Calculated properties

At the vdW-DF-C09 level, Li5AgCl6 (C2/m) (+1% biaxial strain in the (010) plane) shows a calculated direct band gap of 3.902 eV.

According to PET-OMat-S (machine-learned potential), TiZrHfN3 (C2/m) ((001) in-plane biaxial strain of -0.5%) has a mean atomic volume of 11.1 Å^3/atom.

According to SevenNet-l3i5+D3(BJ) (machine-learned potential), KRbO (P4/nmm) has a ΔE_f of -1.03 eV per atom.

According to PBEsol, HfMgCaGe2 (Cmmm) ((001) in-plane biaxial strain of +2%) has a lattice parameter a of 9.981 angstrom, a b-axis length of 10.49 angstrom, a unit-cell parameter c of 3.959 angstrom, a density ρ of 6.217 g/cm^3, a mean nearest-neighbor separation of 2.739 angstrom and a shortest Ca–neighbor distance in the first coordination shell of 2.923 angstrom.